| Formula | Symmetry | System | Functional | Remark | Substitution energy E$_{sub}$ [eV] |
|---|---|---|---|---|---|
| tetragonal Ni$_2$InO$_4$ | I4$_1$/amd | substitutional sulfur on the oxygen site (SO), 1 out of 16 | PBEsol | - | 1.83 |
| chalcopyrite AgInTe$_2$ | - | substitutional phosphorus on the tellurium site (PTe), 1 out of 16 | HSE06 | - | 1.65 |
| orthorhombic ScGa$_2$AlN$_4$ | Cmmm | substitutional iron on the gallium site (FeGa), 1 out of 8 | AM05 | doubtful: it includes the strain energy of another functional's geometry | 1.13 |
| tetragonal In$_3$O$_4$ | I4$_1$/amd | substitutional tin on the indium site (SnIn) (4-fold site), 1 out of 12 | LDA | - | 0.19 |
| monoclinic Cu$_2$CdSiS$_2$Te$_2$ | C2 | substitutional chlorine on the tellurium site (ClTe), 1 out of 8 | r²SCAN+SOC | doubtful: it includes the strain energy of another functional's geometry | 0.40 |
| NaCl-type MgSe | - | substitutional tin on the magnesium site (SnMg), 1 out of 27 | MACE-MPA-0 (machine-learned potential) | - | 2.20 |
| trigonal WMoSe$_3$Te | P$\bar{3}$m1 | substitutional iodine on the tellurium site (ITe), 1 out of 8 | PET-OMat-S+D3(BJ) (machine-learned potential) | - | 0.65 |
| Cr3GaN | R-3m | Si substituting for Ga, 1 in 7 | PBEsol | - | -0.42 |
| orthorhombic In$_4$N$_2$PSb | Amm2 | substitutional ruthenium on the antimony site (RuSb), 1 out of 4 | r2SCAN | - | 0.05 |
| orthorhombic In$_6$P$_2$AsSb$_3$ | Pmm2 | substitutional cadmium on the indium site (CdIn) (site 6 of 6), 1 out of 12 | SCAN+rVV10 | doubtful: it includes the strain energy of another functional's geometry | 0.56 |
| shandite Ni$_3$Pb$_2$S$_2$ | - | substitutional magnesium on the nickel site (MgNi), 1 out of 12 | PBEsol | doubtful | -0.01 |
| Si7C | I-42m | B substituting for C, 1 in 8 | BEEF-vdW | doubtful: it includes the strain energy of another functional's geometry | 0.21 |
| trigonal Ni$_2$AuCuSn$_4$ | P$\bar{3}$m1 | substitutional cadmium on the tin site (CdSn) (next to 3 Cu and 3 Ni), 1 out of 16 | PBEsol | - | 0.71 |
| tetragonal Ti$_2$TaSb | P4$_2$/mmc | substitutional hafnium on the tantalum site (HfTa), 1 out of 8 | PBEsol | - | -0.11 |
| orthorhombic Fe$_2$Co$_5$Ge | Pbam | substitutional silicon on the germanium site (SiGe), 1 out of 4 | SevenNet-0 (machine-learned potential) | - | -0.73 |
| triclinic Li$_4$TeO$_5$ | P$\bar{1}$ | substitutional lead on the lithium site (PbLi) (site 2 of 5), 1 out of 16 | BLYP | doubtful: it includes the strain energy of another functional's geometry | 3.99 |
| FeCo2Ni2 | I4mm | Pd substituting for Co (next to 8 Co and 4 Fe), 1 in 18 | MACE-MPA-0 (machine-learned potential) | - | 0.23 |
| monoclinic Zn$_2$Sn$_2$P$_3$Sb | C2 | substitutional silicon on the antimony site (SiSb), 1 out of 4 | LDA | doubtful: it includes the strain energy of another functional's geometry | 0.82 |
| 4H-ZnS | P63mc | Ge substituting for S (site 1 of 2), 1 in 16 | PBEsol | - | 4.03 |
| cubic Ti$_6$Ni$_7$Al$_{16}$ | Fm$\bar{3}$m | substitutional iron on the nickel site (FeNi) (site 1 of 2), 1 out of 7 | SevenNet-l3i5 (machine-learned potential) | - | 0.35 |
| orthorhombic MgSnO$_2$ | Pmm2 | substitutional germanium on the tin site (GeSn) (site 1 of 2), 1 out of 6 | vdW-DF3-opt1 | doubtful: it includes the strain energy of another functional's geometry | 0.57 |
| pyrochlore In$_2$Ge$_2$O$_7$ | - | substitutional sulfur on the oxygen site (SO) (2-fold site), 1 out of 28 | optB88-vdW | doubtful: it includes the strain energy of another functional's geometry | 3.82 |
| Ca2Pt6Si3 | P31m | Sn substituting for Si, 1 in 9 | WC | doubtful: it includes the strain energy of another functional's geometry | 1.33 |
| 2H-BaNiO3 | P63/mmc | Sc substituting for Ba, 1 in 6 | HSE06 | - | -0.89 |